First-principles data

| formula | system | theory | remark | quadrupole coupling C_Q of ¹¹⁵In [MHz] |
|---|---|---|---|---|
| amorphous In-Zn oxide (In:Zn = 1:2) | In atom (bonded to 5 O; 3.10 Å from the defect) at an O vacancy with one H 2.4 Å away (charge -1; as H on metal; the missing O was bonded to 2 In and 2 Zn; the metals nearest to the vacant site are In at 1.8 Å, Zn at 2.2 Å, In at 2.4 Å, Zn at 2.4 Å and Zn at 3.5 Å) | HSE06 on r2SCAN geometries | such values missed their lab check, which had only other elements; a learned potential made the glass; it may ionize in a larger cell; metals trap two of the electrons, and in HSE06 such forms are almost never as stable as charge +1 | -157 |